DFT results

- Rb3Ba4AgHf2Zr2Nb4O24 (space group Cmm2): DFT-r2SCAN lattice thermal conductivity along the most conductive direction at 300 K (BTE, r2SCAN) 3.00 W/mK
- Cu1 H1 Mg1 O5 V1 (space group P212121), temperature: 300: DFT-r2SCAN (remark: without scattering by spins) lattice thermal conductivity along the most conductive direction at 300 K (BTE, r2SCAN) 3.99 W/mK, r2SCAN-BTE orientationally averaged lattice thermal conductivity at 300 K in the isotopically pure limit 3.42 W/mK, lattice thermal conductivity along the a axis at 300 K from the Boltzmann transport equation with r2SCAN 2.96 W/mK, BTE-calculated b-direction phonon thermal conductivity κ_ph at 300 K in r2SCAN 3.22 W/mK, κ_ph ∥ c (300 K, BTE, r2SCAN) 3.99 W/mK
- Mg2 O3 Zn1 (space group Immm), temperature: 300: DFT-r2SCAN lattice thermal conductivity along the most conductive direction at 300 K (BTE, r2SCAN) 19.31 W/mK, r2SCAN-BTE orientationally averaged lattice thermal conductivity at 300 K in the isotopically pure limit 17.49 W/mK, four-phonon scattering fraction for heat-carrying modes at 300 K from the Boltzmann transport equation with r2SCAN 10.4 %, Λ at κ_cum/κ_L = 0.5 (r2SCAN phonon BTE, 300 K) 183.0 nm, lattice thermal conductivity along the a axis at 300 K from the Boltzmann transport equation with r2SCAN 19.31 W/mK, BTE-calculated b-direction phonon thermal conductivity κ_ph at 300 K in r2SCAN 15.50 W/mK
- Be5NiTe6 (space group P42/mmc), temperature: 300: DFT-r2SCAN lattice thermal conductivity along the most conductive direction at 300 K (BTE, r2SCAN) 32.24 W/mK, r2SCAN-BTE orientationally averaged lattice thermal conductivity at 300 K in the isotopically pure limit 30.87 W/mK, four-phonon scattering fraction for heat-carrying modes at 300 K from the Boltzmann transport equation with r2SCAN 8.1 %, Λ at κ_cum/κ_L = 0.5 (r2SCAN phonon BTE, 300 K) 88.0 nm, lattice thermal conductivity along the a axis at 300 K from the Boltzmann transport equation with r2SCAN 32.24 W/mK, BTE-calculated b-direction phonon thermal conductivity κ_ph at 300 K in r2SCAN 32.24 W/mK
- Be1 Ga2 Ge1 N4 (space group Pc): r²SCAN+rVV10 lattice thermal conductivity along the most conductive direction at 300 K (BTE, r2SCAN) 74.77 W/mK, increase in lattice thermal conductivity on isotopic purification at 300 K (dispersion-corrected r2SCAN) 11.7 %
- chalcopyrite BeSiAs2, temperature: 300: r²SCAN+rVV10 lattice thermal conductivity along the most conductive direction at 300 K (BTE, r2SCAN) 129.42 W/mK, r2SCAN-BTE orientationally averaged lattice thermal conductivity at 300 K in the isotopically pure limit 128.73 W/mK, four-phonon scattering fraction for heat-carrying modes at 300 K from the Boltzmann transport equation with r2SCAN 14.0 %, Λ at κ_cum/κ_L = 0.5 (r2SCAN phonon BTE, 300 K) 399.3 nm, lattice thermal conductivity along the a axis at 300 K from the Boltzmann transport equation with r2SCAN 126.58 W/mK, BTE-calculated b-direction phonon thermal conductivity κ_ph at 300 K in r2SCAN 126.58 W/mK
- B6 O12 W1 (space group R-3), temperature: 300: DFT-r2SCAN lattice thermal conductivity along the most conductive direction at 300 K (BTE, r2SCAN) 3.02 W/mK, r2SCAN-BTE orientationally averaged lattice thermal conductivity at 300 K in the isotopically pure limit 2.65 W/mK, four-phonon scattering fraction for heat-carrying modes at 300 K from the Boltzmann transport equation with r2SCAN 19.1 %, Λ at κ_cum/κ_L = 0.5 (r2SCAN phonon BTE, 300 K) 20.2 nm, lattice thermal conductivity along the a axis at 300 K from the Boltzmann transport equation with r2SCAN 2.40 W/mK, BTE-calculated b-direction phonon thermal conductivity κ_ph at 300 K in r2SCAN 2.40 W/mK
- Ga2 Te3 (space group Cc): r²SCAN+rVV10 lattice thermal conductivity along the most conductive direction at 300 K (BTE, r2SCAN) 3.75 W/mK
- Sr3ScRhO6 (space group R-3c): DFT-r2SCAN lattice thermal conductivity along the most conductive direction at 300 K (BTE, r2SCAN) 10.02 W/mK
- B2 Tc1 Y1 (space group Pnma), temperature: 300: DFT-r2SCAN (remark: without scattering by electrons; metallic, and in good metals electrons carry most of the heat; the lattice part leaves out scattering by electrons, so may be too high) lattice thermal conductivity along the most conductive direction at 300 K (BTE, r2SCAN) 38.64 W/mK, r2SCAN-BTE orientationally averaged lattice thermal conductivity at 300 K in the isotopically pure limit 36.10 W/mK, lattice thermal conductivity along the a axis at 300 K from the Boltzmann transport equation with r2SCAN 32.60 W/mK, BTE-calculated b-direction phonon thermal conductivity κ_ph at 300 K in r2SCAN 38.64 W/mK, κ_ph ∥ c (300 K, BTE, r2SCAN) 36.34 W/mK
- Ga2 Ge1 Mg1 N4 (space group Pmn21), temperature: 300, grain: 20: DFT-r2SCAN lattice thermal conductivity along the most conductive direction at 300 K (BTE, r2SCAN) 97.84 W/mK, r2SCAN-BTE orientationally averaged lattice thermal conductivity at 300 K in the isotopically pure limit 100.39 W/mK, four-phonon scattering fraction for heat-carrying modes at 300 K from the Boltzmann transport equation with r2SCAN 2.5 %, Λ at κ_cum/κ_L = 0.5 (r2SCAN phonon BTE, 300 K) 470.7 nm, lattice thermal conductivity along the a axis at 300 K from the Boltzmann transport equation with r2SCAN 92.05 W/mK, BTE-calculated b-direction phonon thermal conductivity κ_ph at 300 K in r2SCAN 90.03 W/mK
- Al2 As1 Ge1 K1 (space group P3m1), temperature: 300: r²SCAN+rVV10 lattice thermal conductivity along the most conductive direction at 300 K (BTE, r2SCAN) 8.47 W/mK, r2SCAN-BTE orientationally averaged lattice thermal conductivity at 300 K in the isotopically pure limit 6.65 W/mK, four-phonon scattering fraction for heat-carrying modes at 300 K from the Boltzmann transport equation with r2SCAN 10.4 %, Λ at κ_cum/κ_L = 0.5 (r2SCAN phonon BTE, 300 K) 27.7 nm, lattice thermal conductivity along the a axis at 300 K from the Boltzmann transport equation with r2SCAN 8.47 W/mK, BTE-calculated b-direction phonon thermal conductivity κ_ph at 300 K in r2SCAN 8.47 W/mK
- Ag1 Ga1 P4 Si2 (space group I-4), temperature: 300, grain: 50: DFT-r2SCAN lattice thermal conductivity along the most conductive direction at 300 K (BTE, r2SCAN) 17.11 W/mK, r2SCAN-BTE orientationally averaged lattice thermal conductivity at 300 K in the isotopically pure limit 16.43 W/mK, four-phonon scattering fraction for heat-carrying modes at 300 K from the Boltzmann transport equation with r2SCAN 7.4 %, Λ at κ_cum/κ_L = 0.5 (r2SCAN phonon BTE, 300 K) 393.8 nm, lattice thermal conductivity along the a axis at 300 K from the Boltzmann transport equation with r2SCAN 17.11 W/mK, BTE-calculated b-direction phonon thermal conductivity κ_ph at 300 K in r2SCAN 17.11 W/mK
- Mn6 O12 Te1 (space group R-3), temperature: 300: DFT-r2SCAN (remark: without scattering by spins) lattice thermal conductivity along the most conductive direction at 300 K (BTE, r2SCAN) 6.43 W/mK, r2SCAN-BTE orientationally averaged lattice thermal conductivity at 300 K in the isotopically pure limit 5.60 W/mK, lattice thermal conductivity along the a axis at 300 K from the Boltzmann transport equation with r2SCAN 6.43 W/mK, BTE-calculated b-direction phonon thermal conductivity κ_ph at 300 K in r2SCAN 6.43 W/mK, κ_ph ∥ c (300 K, BTE, r2SCAN) 3.91 W/mK
- InBr3 (space group R-3m), temperature: 300: DFT-r2SCAN lattice thermal conductivity along the most conductive direction at 300 K (BTE, r2SCAN) 0.86 W/mK, r2SCAN-BTE orientationally averaged lattice thermal conductivity at 300 K in the isotopically pure limit 0.72 W/mK, four-phonon scattering fraction for heat-carrying modes at 300 K from the Boltzmann transport equation with r2SCAN 15.4 %, Λ at κ_cum/κ_L = 0.5 (r2SCAN phonon BTE, 300 K) 49.1 nm, lattice thermal conductivity along the a axis at 300 K from the Boltzmann transport equation with r2SCAN 0.86 W/mK, BTE-calculated b-direction phonon thermal conductivity κ_ph at 300 K in r2SCAN 0.86 W/mK
- B1 Cu2 In1 Se4 (space group I-4): DFT-r2SCAN lattice thermal conductivity along the most conductive direction at 300 K (BTE, r2SCAN) 3.34 W/mK
- zinc-blende CdSe (space group F-43m), temperature: 300: r²SCAN+rVV10 lattice thermal conductivity along the most conductive direction at 300 K (BTE, r2SCAN) 7.07 W/mK, r2SCAN-BTE orientationally averaged lattice thermal conductivity at 300 K in the isotopically pure limit 7.31 W/mK, relative weight of four-phonon processes in the scattering of heat-conducting phonons at 300 K from r2SCAN with van der Waals interactions 42 %, Λ at κ_cum/κ_L = 0.5 (r2SCAN phonon BTE, 300 K) 145.5 nm, lattice thermal conductivity along the a axis at 300 K from the Boltzmann transport equation with r2SCAN 7.07 W/mK, BTE-calculated b-direction phonon thermal conductivity κ_ph at 300 K in r2SCAN 7.07 W/mK [experiment: CdSe (hexagonal, point group 6mm, P63mc): thermal conductivity = 6.2 W/(m K) (single crystal, in the basal plane, 293 K)]
- BaPbSi (space group Pmn21), temperature: 300: DFT-r2SCAN lattice thermal conductivity along the most conductive direction at 300 K (BTE, r2SCAN) 0.57 W/mK, r2SCAN-BTE orientationally averaged lattice thermal conductivity at 300 K in the isotopically pure limit 0.48 W/mK, four-phonon scattering fraction for heat-carrying modes at 300 K from the Boltzmann transport equation with r2SCAN 7.5 %, Λ at κ_cum/κ_L = 0.5 (r2SCAN phonon BTE, 300 K) 31.0 nm, lattice thermal conductivity along the a axis at 300 K from the Boltzmann transport equation with r2SCAN 0.57 W/mK, BTE-calculated b-direction phonon thermal conductivity κ_ph at 300 K in r2SCAN 0.40 W/mK
- O2 Pr2 S1 (space group I4/mmm): r²SCAN+rVV10 lattice thermal conductivity along the most conductive direction at 300 K (BTE, r2SCAN) 8.74 W/mK
- Al1 F7 Mg2 (space group P-1), temperature: 300, grain: 20: DFT-r2SCAN lattice thermal conductivity along the most conductive direction at 300 K (BTE, r2SCAN) 7.96 W/mK, r2SCAN-BTE orientationally averaged lattice thermal conductivity at 300 K in the isotopically pure limit 6.75 W/mK, four-phonon scattering fraction for heat-carrying modes at 300 K from the Boltzmann transport equation with r2SCAN 5.2 %, Λ at κ_cum/κ_L = 0.5 (r2SCAN phonon BTE, 300 K) 30.2 nm, lattice thermal conductivity along the a axis at 300 K from the Boltzmann transport equation with r2SCAN 5.44 W/mK, BTE-calculated b-direction phonon thermal conductivity κ_ph at 300 K in r2SCAN 7.27 W/mK
- Cd2 Ge1 P4 Si1 (space group I-4): DFT-r2SCAN lattice thermal conductivity along the most conductive direction at 300 K (BTE, r2SCAN) 13.32 W/mK
- ZnGa4ON4 (space group P63mc): DFT-r2SCAN lattice thermal conductivity along the most conductive direction at 300 K (BTE, r2SCAN) 88.05 W/mK
- tetragonal LiBO2, temperature: 300: DFT-r2SCAN lattice thermal conductivity along the most conductive direction at 300 K (BTE, r2SCAN) 37.85 W/mK, r2SCAN-BTE orientationally averaged lattice thermal conductivity at 300 K in the isotopically pure limit 36.49 W/mK, four-phonon scattering fraction for heat-carrying modes at 300 K from the Boltzmann transport equation with r2SCAN 4.0 %, Λ at κ_cum/κ_L = 0.5 (r2SCAN phonon BTE, 300 K) 72.3 nm, lattice thermal conductivity along the a axis at 300 K from the Boltzmann transport equation with r2SCAN 34.03 W/mK, BTE-calculated b-direction phonon thermal conductivity κ_ph at 300 K in r2SCAN 34.03 W/mK
- Cs1 N6 V1 W2 (space group I41/a), temperature: 300: DFT-r2SCAN lattice thermal conductivity along the most conductive direction at 300 K (BTE, r2SCAN) 0.80 W/mK, r2SCAN-BTE orientationally averaged lattice thermal conductivity at 300 K in the isotopically pure limit 0.68 W/mK, four-phonon scattering fraction for heat-carrying modes at 300 K from the Boltzmann transport equation with r2SCAN 35.5 %, Λ at κ_cum/κ_L = 0.5 (r2SCAN phonon BTE, 300 K) 0.9 nm, lattice thermal conductivity along the a axis at 300 K from the Boltzmann transport equation with r2SCAN 0.63 W/mK, BTE-calculated b-direction phonon thermal conductivity κ_ph at 300 K in r2SCAN 0.63 W/mK